Cu4C4N4TeSeS2 (Cm) / r2SCAN+SOC (remark: doubtful: it includes the strain energy of another functional's geometry) / Cu2C2N2SeS–Cu2C2N2TeS mixing energy (Pm endmembers as reference) 1.656 meV/atom